We ran RPBE on B2 NiGa (space group Pm-3m) (compare: structure) and found that its GGA-RPBE energy gap is 0.00 eV.
We ran RPBE on NiAs-type IrSb (compare: mixture) and found that its GGA-RPBE energy gap is 0.00 eV.